Computed values

transition-state theory on ωB97M-V//r2SCAN+rVV10 (no better than guessing on published processes) run on a-Si3N4 (4.3 NH2/nm², 4.3 NH/nm²) vs. a-SiO2 (4.1 OH/nm²), initial uptake of (ethylcyclopentadienyl)(pyrrolyl)ruthenium with no inhibitor, precursor supplied at 10 Pa (remark: r2SCAN+rVV10 missed its lab check on sticking probabilities; first steps on ideal surfaces, not a film's selectivity; one patch of a glass that a learned potential made; the limits are for a further step that takes 1 s or no time; the slab has a lower form; this approach missed its lab check on selectivity; uptake on SiO2 is rough) finished: lower-bound log₁₀ uptake-rate ratio, Si3N4/SiO2, at 150 °C = -19.2, log10(r_Si3N4/r_SiO2) upper bound (150 °C) = -12.3